Calculations on the gas-phase protolysis Nb((CH3)3CN)(N(CH3)2)3 + (CH3)3CNH2 → Nb((CH3)3CNH)((CH3)3CN)(N(CH3)2)2 + HN(CH3)2 with ωB97X-D3(BJ) yield a Nb-N distance (new bond in the first product) of 2.02 Å, a Nb-N Mayer bond order (new bond in the first product) of 0.88, a Hirshfeld charge on the Nb in the first product of 0.78 e, a H-N distance (new bond in the second product) of 1.01 Å and a H-N Mayer bond order (new bond in the second product) of 0.98.